According to PBEsol, Mn4Al3GaGe4 [I4mm] has an alloy formation enthalpy from the P4/nmm parent compounds MnGaGe and MnAlGe of -0.108 meV/atom, a Hill-averaged Poisson ratio of 0.290, a longitudinal wave speed c_L in a polycrystal of 5.975 km s⁻¹, an isotropic aggregate V_S of 3.249 km s⁻¹ and a Debye temperature from elastic constants of 443.7 K.

According to r2SCAN, a neutral Te interstitial in CaLa4Te5 [I4/m] (30-atom cell) has a largest displacement of a host atom of 0.720 angstrom.

According to r2SCAN+rVV10, La2Ti2SiO9 [#12] has a computed widest gap in the density of states around E_F of 3.094 eV and a computed HOMO-LUMO gap of 3.094 eV.

According to SevenNet-l3i5+D3(BJ) (machine-learned potential), a V_{O}^× center (2-fold site) in pyrochlore Hg2Sb2O7 (44-atom cell, from the pure elements) has a formation enthalpy of 3.36 eV.

At the r2SCAN-L level, Ti2Al5 [#12] (remark: doubtful: it includes the strain energy of another functional's geometry) shows an E_form of -0.21 eV atom⁻¹.

At the r2SCAN level, the (11-20) surface of Pt2Te [P63/mmc] (7.8 Å film) shows a workfunction of 5.00 eV.

According to r2SCAN, the (110) surface of Ca4ZnO5 [I4] (10.4 Å film) has an ionization potential (IP) of 3.66 eV.

According to MACE-MPA-0 (machine-learned potential), ordered Mg0.5Hg0.5S [#8] has a volume per atom of 25.1 A^3/atom.

According to r2SCAN-L, Ba2PbBr3I3 [#189] has a harmonic mean of the directional hole effective masses of 0.887 mₑ.

At the BEEF-vdW level, a V_{Pd}^× center (site 5 of 7) in Pd14CuBi [#38] (32-atom cell, from the pure elements) (remark: doubtful: it includes the strain energy of another functional's geometry) shows a formation enthalpy of 0.99 eV.

According to r2SCAN+rVV10, the (110) Ti3MoNi2 surface [#123] (4.4 Å film) has a computed E_g of 0.00 eV.

At the PBEsol level, CoNiAl6 [#160] shows a density of states N(E) averaged over approximately E_F ± 0.2 eV of 0.695 states/eV per atom, a near-E_F spin polarization of -32.64 % and a largest local spin magnetic moment μ_spin of 1.222 μ_B.

According to r2SCAN, the (100) HfRuPtSi2 surface [#119] (7.9 Å film) has a surface energy of 2.23 J m-2.

At the r2SCAN level, the (010) Co2Pd6Ni surface [#69] (11.1 Å film) shows a surface energy of 1.50 J m-2.

According to BLYP, a V_{Pt}^× center (site 4 of 4) in HfMn2Pt9 [#123] (24-atom cell) has a density of states N(E) averaged over approximately E_F ± 0.4 eV of 0.693 states/eV per atom, a near-E_F spin polarization of 25.18 %, a net spin magnetic moment per cell of 16.82 μ_B and a largest local spin magnetic moment μ_spin of 3.776 μ_B.

At the OFR2 level, the (11-20) Ni2CuAl5 surface [#160] (6.9 Å film) shows a workfunction of 4.26 eV.

At the rVV10 level, a S_{Se} center (next to 3 Sb) in Sn2Sb2Se5 [#164] (5% S) shows a computed HOMO-LUMO gap of 0.103 eV.

According to r2SCAN, the (101) ScZrTe surface [#129] (10.9 Å film) has a density of states N(E) averaged over approximately E_F ± 0.2 eV of 1.063 states/eV per atom.

According to PBEsol, Bi substituting for Zn in Ba2ZnO3 [C2/c] (1 in 4) has a net spin magnetic moment per cell of 1 μ_B and a largest local spin magnetic moment μ_spin of 0.108 μ_B.

According to BEEF-vdW, a Co_{Ni} center in Ti3Ni [#223] (1 in 8) has a density of states N(E) averaged over approximately E_F ± 0.4 eV of 1.417 states/eV per atom.

According to MACE-MPA-0 (machine-learned potential), Hf6Zn4InPb [#139] has an E_form of -0.11 eV atom⁻¹.

According to r2SCAN+SOC, ordered Hf0.2Zr0.8C [#139] (remark: doubtful: it includes the strain energy of another functional's geometry) has an E_form of -1.08 eV atom⁻¹.

At the v2-sregTM level, a Hf_{Y} center (next to 3 Si and 3 Te) in Y8Si3PTe4 [#166] (1 in 16) shows a density of states N(E) averaged over approximately E_F ± 0.4 eV of 0.248 states/eV per atom.

According to SCAN+rVV10, Pb substituting for Nb in LiNbO2 [P63/mmc] (1 in 8) (remark: doubtful: it includes the strain energy of another functional's geometry) has a substitution energy of 8.09 eV.